Calculated properties

## alpha-Al2O3 in R-3c, vacancy of O, in its lowest form at each charge
HSE06 results
remark: the supercell may bias an open shell's anisotropy; not checked against measurements
formation energy change ΔE<sub>form</sub> at the VBM for defect charge +1 and a -1.5% hydrostatic change in cell volume: 17 meV
formation energy change ΔE<sub>form</sub> at the VBM for defect charge +1 and a +1.5% hydrostatic change in cell volume: -23 meV
formation enthalpy change of the defect in charge state +1 with -2% equibiaxial strain in the (001) plane, Fermi energy at the valence-band edge: 73 meV
formation enthalpy change of the defect in charge state +1 with +2% equibiaxial strain in the (001) plane, Fermi energy at the valence-band edge: 87 meV
ΔE<sub>form</sub> (-1% strain, uniaxial stress ∥ [100], q = +1, E<sub>F</sub> at VBM, most stable orientation): 10 meV
ΔE<sub>form</sub> (+1% strain, uniaxial stress ∥ [100], q = +1, E<sub>F</sub> at VBM, most stable orientation): 5 meV

## amorphous InGaZnO<sub>4</sub>, O atom (bonded to 1 In, 1 Ga and 2 Zn; 3.02 Å from the defect) at an O vacancy holding one H (charge +1; as H on metal; the missing O was bonded to 2 In and 1 Zn; nearest metals In at 2.1 Å, In at 2.1 Å, Zn at 2.3 Å, Ga at 2.9 Å and Zn at 3.1 Å)
r²SCAN results
remark: such values missed their lab check; a learned potential made the glass; the structure isn't a minimum in HSE06
NQCC C_Q for ¹⁷O: 3.04 MHz
electric field gradient asymmetry parameter: 0.39

## the gas-phase reaction Sn(OtBu)2 → Sn(OH)(OtBu) + Me2C=CH2
PBE0-D3(BJ) results
remark: not checked against measurements
single-step barrier height in enthalpy at 298 K: 233.2 kJ mol⁻¹
entropy of activation at 298 K and 1 bar (one step): 6 J/(mol K)

## gas-phase reaction SbI3 + NH3 → SbI2(NH2) + HI
transition-state theory on ωB97M-V results
remark: not checked against measurements; the saddle lies below the separated products; the barrier from the reactants' complex may be much higher
log10(k′/s⁻¹), with k′ the pseudo-first-order rate constant at 100 Pa co-reactant and 200 °C: -5.1
log10(k′/s⁻¹), with k′ the pseudo-first-order rate constant at 100 Pa co-reactant and 300 °C: -3.7
log10(k′/s⁻¹), with k′ the pseudo-first-order rate constant at 100 Pa co-reactant and 400 °C: -2.6

## first transition state in the aqueous oxidation of the In-N bond of In(OH)2(H2O)-NH2 (a cluster model of InN) by H2O2, 3 further explicit waters, etchant at 1 mol/L, multistep oxidation; at this point: In-O forms
ωB97M-V/SMD//B3LYP-D4 results
Wiberg bond index of the In–N bond to the leaving group: 0.39
IAO charge on the central In atom: 1.60 e
partial charge on the leaving nitrogen from intrinsic atomic orbital analysis: -0.80 e
bond order (Wiberg) of the nascent In–O bond: 0.06

## dried a-SiO<sub>2</sub> with strained, exposed Si sites and 1.4 free OH/nm², reaction SiCl4 → SiCl3* + Cl* (opening one of the surface's Si-O bonds), 10 Pa gas pressure, 1.45 nm² cell
transition-state theory on HSE06-D3(BJ)//r2SCAN+rVV10 results
remark: r2SCAN+rVV10 missed its lab check on sticking probabilities; one patch of a glass that a learned potential made; the slab has a lower form
Arrhenius activation energy of the reaction from the adsorbed state at 250 °C: 0.73 eV
log k (base 10, k in s⁻¹) for the surface reaction from the adsorbed state at 250 °C: 4.8
log10(k_−1/s⁻¹) for the reverse step at 250 °C: -1.8
lg(r<sub>f</sub> / s⁻¹) per site, reverse reaction excluded, T = 250 °C: -1.1

## antipolar orthorhombic (Pbca) HfO2 with La on 3.12% of the cation sites, Al on 3.12% of the cation sites and compensating vacancies on 1.56% of the O sites, stress-free, one quasi-random Hf30LaAlO63 cell
GGA-PBEsol results
remark: not checked against measurements
smallest pseudocubic lattice constant: 4.991 angstrom
length of the middle pseudocubic axis: 5.055 angstrom
maximum pseudocubic lattice parameter: 5.214 angstrom

## CO adsorbed on the TiSi<sub>2</sub> (131) facet terminated by silicon and titanium (C54 structure, a axis shortest, c axis longest)
optB88-vdW//rev-vdW-DF2 results
remark: the same calculation in rev-vdW-DF2 missed its lab check
adsorption energy (negative values indicate binding): -1.81 eV
ΔE<sub>form</sub> with CH<sub>4</sub>, H<sub>2</sub>O and H<sub>2</sub> gases as the energy reference: 0.82 eV

## rhenium-doped 2H-MoSe<sub>2</sub> (P63/mmc) at a doping concentration of 2.0×10²¹ cm⁻³ (12.5% of Mo sites), layered bulk crystal, periodic neutral dopants, pristine r2SCAN+rVV10 cell, no SOC
r2SCAN on r2SCAN+rVV10 geometries results
remark: not checked against measurements
energy of the conduction valley at 0.25 of the way from K to H relative to the band edge (undoped host): 0.179 eV
depth of the valence valley at K below the valence band edge (undoped host): 0.323 eV
change on doping in the depth of the valence valley at K below the valence band edge: 0.006 eV

## 8-formula-unit SrTiO<sub>3</sub> perovskite supercell with 2 Y substituted for Sr and 2 Al for Ti, single SQS, zero stress, space group P1, pseudocubic axes with a ≤ b ≤ c
r2SCAN+rVV10 results
remark: not checked against measurements; the cell is polar, so this may be a frozen ferroelectric's response; omits the quantum motion that keeps real SrTiO3 non-polar; includes local shifts around the defects
P<sub>ionic</sub> from formal oxidation states: 12.1 μC/cm²

## the reaction cyclo[CH(O)CHCHCHCHCH]* + O* → cyclo[CCH(O)CHCHCHCH]* + OH* on Ru(10-11)
optB88-vdW//rev-vdW-DF2 results
remark: the same calculation in rev-vdW-DF2 missed its lab check
activation energy E<sub>a</sub> (reference: reactants adsorbed separately): 1.64 eV

## MeSH adsorbed on bare β-Mo2N(001), coverage 0.69 per nm², intact
r2SCAN+rVV10 results
remark: the surface is metastable, as it has a lower form; at best metastable, as a reacted form is lower in r2SCAN+rVV10
minimum S-Mo distance between adsorbate S and surface Mo: 2.50 angstrom
largest S-C bond length change, adsorbed minus free molecule: 0.010 angstrom
largest S-H bond length change, adsorbed minus free molecule: 0.008 angstrom
largest C-H bond length change, adsorbed minus free molecule: 0.005 angstrom

## a-Si<sub>2</sub>N<sub>2</sub>O, reaction Si-N + HF → Si-F + H-N of one molecule with one Si-N bond, at the product geometry, for one 1.75 Å bond chosen as representative, which had 4 N around the attacked Si and 3 Si around the leaving N, at 109° and 121° to the bond
r2SCAN+rVV10 results
remark: a learned potential made the glass; the attacked bond doesn't fully break
net Bader charge of the silicon atom under attack: 3.14 e
net Bader charge on the departing N: -1.97 e
Bader charge of the molecule-derived F: -0.88 e
Bader charge on the transferred H atom: 0.46 e

## CHCHCCHC/Ni(111)
rev-vdW-DF2 results
net adsorbate charge (Bader partitioning of the electron density): -1.03 e
adsorption-induced work function change at a coverage of one adsorbate per 0.85 nm²: -0.65 eV
ω<sub>max</sub> of the adsorbate (harmonic): 2988 cm-1

## V_O + NH near the interface of a-SiO<sub>2</sub> on a-InGaZnO<sub>4</sub> (model no. 2), 0.4 Å into the a-SiO<sub>2</sub> from interface 1
HISS results
remark: one site in one model; includes a wider rearrangement of the stack; not checked against measurements
ΔE<sub>pass</sub> vs. gas-phase N<sub>2</sub> and H<sub>2</sub> molecules, negative if exothermic, E<sub>F</sub> at the mid-gap of a-InGaZnO<sub>4</sub>: -1.04 eV
energy of the passivation reaction with NH<sub>3</sub> that releases H<sub>2</sub> (negative = exothermic), E<sub>F</sub> at midgap of amorphous InGaZnO<sub>4</sub>: 0.19 eV

## (110)-oriented IrAl with Al(N(CH<sub>3</sub>)<sub>2</sub>)2Cp adsorbed on its Al/Ir-terminated surface
detailed balance with unit sticking on optB88-vdW//rev-vdW-DF2 results
remark: the same calculation in rev-vdW-DF2 missed its lab check on binding energies
log10 k<sub>des</sub> (s⁻¹) at 200 °C: -14.0
log10 k<sub>des</sub> (s⁻¹) at 300 °C: -7.8
log10 k<sub>des</sub> (s⁻¹) at 400 °C: -3.5